ThIrSi3 in I4mm, tetragonal (ε_biaxial = -2%, strain plane (001) in the ordered-cell basis) was studied in DFT (r2SCAN), where its density of states within about 0.4 eV of the Fermi level equals 0.348 states/eV per atom.
Within rVV10, 4H-CdBr2 is found to have a volume of 29.4 Å³/atom.